DFT results

formula & space group & theory & electron-phonon coupling λ \\
\hline
Zr6RuBi2 & P-62m & linear response in PBEsol & 0.85 \\
Ta2NbRu & Fm-3m & linear response in PBEsol & 0.28 \\
tetragonal Zr2Sb & I4/mmm, tetragonal & linear response in PBEsol & 0.55 \\
hexagonal WH (tungsten monohydride) & P63/mmc, hexagonal & linear response in PBEsol & 0.41 \\
cubic SrPdSi & P213, cubic & linear response in PBEsol & 0.18 \\
B2 LuZn & Pm-3m, cubic & linear response in PBEsol & 0.44 \\
tetragonal KRh2As2 & I4/mmm, tetragonal & linear response in r2SCAN & 0.25 \\
CaAu2 & I4/mmm & linear response in PBEsol & 0.35 \\